Computed values

[DFT-r2SCAN] diamond-cubic Ge in Fd-3m, Be substituting for Ge, 1 in 32: lattice constant a = 5.646 Å, mean distance from the doped site to its 4 nearest neighbours = 2.260 Å, change in volume per atom = -1.547 %